Compound  Space group  Functional  Result
YAuSnSe$_3$  Pnma, #62  r2SCAN+rVV10  electron effective mass m$_e$* along the a direction 0.27 m_0; electron effective mass along [010] 0.40 m_0; electron effective mass along the c axis 1.7 m_0
CsAtO$_3$  R3m, #160  r²SCAN  m$_e$* (∥ ab) 0.54 m_0; electron effective mass along the c axis 0.44 m_0
Na$_2$Nb$_4$O$_{11}$  R-3c, #167  r²SCAN  m$_e$* (∥ ab) 2.4 m_0; electron effective mass along the c axis 1.6 m_0
Ca$_2$ZnO$_3$  Cmc2$_1$, #36  r²SCAN  electron effective mass m$_e$* along the a direction 0.40 m_0; electron effective mass along [010] 0.41 m_0; electron effective mass along the c axis 0.49 m_0
C12H20CoN2O12  P-1  r2SCAN+U+rVV10  electron mass 21° off the [101] direction 2.5 m_0; electron mass 18° off the [10−1] direction 4.3 m_0; m$_e$* at 9° from the (010) plane normal 15 m_0
Li$_2$CoF$_4$  C2/m, #12  r2SCAN+U  electron effective mass along [010] 17 m_0
C$_3$H$_7$NO$_7$Zn  P2$_1$2$_1$2$_1$, #19  r2SCAN+rVV10  electron effective mass along the c axis 3.0 m_0; electron effective mass along [010] 5.9 m_0; electron effective mass m$_e$* along the a direction 12 m_0
TlCrP$_2$S$_7$  C2, #5  r²SCAN  electron effective mass along [010] 1.6 m_0; electron effective mass along the c axis 9.1 m_0; electron effective mass perpendicular to the bc plane 29 m_0